Q: What does HSE06 hybrid DFT give for the Vac_O-Al_Hf complex in monoclinic hafnia (charge 0, spin 1/2, on the O site with 3 Hf at a mean 2.08 Å, about C1 symmetry, nucleus: O with 3 Hf at 2.06 to 2.10 Å, 2.1 Å from the atom with the most spin)?
A: The ¹⁷O isotropic hyperfine coupling constant is -7.14 MHz, the ¹⁷O anisotropic HFCC A_aniso (A∥ = A_iso + 2A_aniso) is -3.32 MHz, the ¹⁷O quadrupole coupling constant is -1.28 MHz, the nuclear quadrupole coupling asymmetry η is 0.80, the spin-up minus spin-down electron count in the atom's Voronoi cell is 0.054 electrons and the integrated s spin density inside the atomic PAW sphere is 0.001 electrons.

Q: What does r²SCAN on HSE06 geometries give for a vanadium-for-Ga substitution in IGZO in P2/m (Ga and Zn ordered in rows, charge +1, spin 1/2, about Cs symmetry, nucleus: O with 1 V at 1.71 Å and 2 Zn at 2.05 Å, 1.71 Å from the atom with the most spin) (remark: in a test radical the isotropic part was over 25% off the all-electron value)?
A: The ¹⁷O isotropic hyperfine coupling constant is 9.76 MHz and the ¹⁷O anisotropic HFCC A_aniso (A∥ = A_iso + 2A_aniso) is 1.92 MHz.

Q: What does DD-PBE0 on HSE06 geometries give for the Ge_Si-C_O complex in α-quartz silica (charge 0, spin 1, about C1 symmetry, nucleus: O with 1 Si at 1.60 Å and 1 Ge at 1.74 Å, 2.93 Å from the atom with the most spin)?
A: The ¹⁷O isotropic hyperfine coupling constant is -4.81 MHz, the ¹⁷O anisotropic HFCC A_aniso (A∥ = A_iso + 2A_aniso) is -1.20 MHz, the ¹⁷O quadrupole coupling constant is -6.22 MHz and the spin-up minus spin-down electron count in the atom's Voronoi cell is 0.014 electrons.

Q: What does DD-PBE0 on HSE06 geometries give for Zr_Al in corundum (aluminum oxide) (charge -1, spin 1, about C3 symmetry, nucleus: O with 3 Al at 1.78 to 1.91 Å and 1 Zr at 2.12 Å, 2.12 Å from the atom with the most spin, mean of 3 alike)?
A: The ¹⁷O isotropic hyperfine coupling constant is 1.29 MHz, the ¹⁷O anisotropic HFCC A_aniso (A∥ = A_iso + 2A_aniso) is 2.07 MHz, the ¹⁷O quadrupole coupling constant is 2.48 MHz and the spin-up minus spin-down electron count in the atom's Voronoi cell is 0.101 electrons.

Task: estimate the DD-PBE0 on HSE06 geometries result for interstitial N in HfZrO4 in Pc (polar orthorhombic phase, Hf and Zr in alternate (001) planes, charge +2, spin 1/2, about C1 symmetry, nucleus: O with 2 Zr at 2.06 to 2.18 Å and 1 Hf at 2.09 Å, 2.49 Å from the atom with the most spin).
Answer: ¹⁷O isotropic hyperfine coupling constant -5.92 MHz, ¹⁷O anisotropic HFCC A_aniso (A∥ = A_iso + 2A_aniso) -3.31 MHz, ¹⁷O quadrupole coupling constant 1.91 MHz and spin-up minus spin-down electron count in the atom's Voronoi cell 0.018 electrons

Task: estimate the r²SCAN on HSE06 geometries result for the Vac_Zr-Vac_O complex in monoclinic zirconium dioxide in P2₁/c (charge -3, spin 1/2, on the O site with 3 Zr at a mean 2.09 Å, about C1 symmetry, nucleus: O with 4 Zr at 2.13 to 2.31 Å, 5.55 Å from the atom with the most spin) (remark: in a test radical the isotropic part was over 25% off the all-electron value).
Answer: ¹⁷O isotropic hyperfine coupling constant -5.50 MHz and ¹⁷O anisotropic HFCC A_aniso (A∥ = A_iso + 2A_aniso) -0.98 MHz

Task: estimate the HSE06 hybrid DFT result for the Oᵢ-Ti_In complex in bixbyite indium(III) oxide in Ia3̄ (charge 0, spin 1/2, on the In site with 6 O at a mean 2.19 Å, about C1 symmetry, nucleus: O with 1 Ti at 1.95 Å, 1 O at 2.04 Å and 2 In at 2.12 to 2.23 Å, 2.04 Å from the atom with the most spin) (remark: this charge is never the stable one).
Answer: ¹⁷O isotropic hyperfine coupling constant -75.5 MHz, ¹⁷O anisotropic HFCC A_aniso (A∥ = A_iso + 2A_aniso) -74.4 MHz, ¹⁷O quadrupole coupling constant -4.39 MHz, nuclear quadrupole coupling asymmetry η 0.43, spin-up minus spin-down electron count in the atom's Voronoi cell 0.456 electrons and integrated s spin density inside the atomic PAW sphere 0.012 electrons

Q: What does DD-PBE0 on HSE06 geometries give for B_Si in sinoite (disilicon dinitride oxide) (charge +1, spin 1, about C1 symmetry, nucleus: O with 1 B at 1.42 Å and 1 Si at 1.64 Å, 2.49 Å from the atom with the most spin)?
A: The ¹⁷O isotropic hyperfine coupling constant is -14.4 MHz, the ¹⁷O anisotropic HFCC A_aniso (A∥ = A_iso + 2A_aniso) is 3.35 MHz, the ¹⁷O quadrupole coupling constant is -6.82 MHz and the spin-up minus spin-down electron count in the atom's Voronoi cell is 0.072 electrons.